First-principles data

r2SCAN meta-GGA gives the (100) surface of Dy2CdS4 (space group Fd-3m) (another cut) (remark: may be polar) a surface energy γ of 0.78 J/m2.
r2SCAN meta-GGA gives a (101̄0)-oriented surface of hexagonal lithium monoboride (LiB) (space group P6₃/mmc) a surface energy γ of 0.64 J/m2.
r2SCAN meta-GGA gives trigonal InAg₄Li₄(101̄0) surface (space group P3̄m1) a surface energy γ of 0.80 J/m2.
r2SCAN meta-GGA predicts that tetragonal Ti₁₅Sr₈Ba₈GeO₄₈(001) surface (space group I4mm) (remark: may be polar) has a surface energy γ of 1.29 J/m2.
r2SCAN meta-GGA predicts that tetragonal InGd(110) surface (space group P4/mmm) has a surface energy γ of 0.94 J/m2.
r2SCAN meta-GGA gives L11 CuPt(0001) surface a surface energy γ of 1.71 J/m2.
r2SCAN meta-GGA predicts that monoclinic Pt₄B₃(100) surface (space group C2/c) has a surface energy γ of 1.18 J/m2.
r²SCAN+rVV10 gives cubic perovskite potassium bismuthate(110) surface (space group Pm3̄m) a surface energy γ of 1.10 J/m2.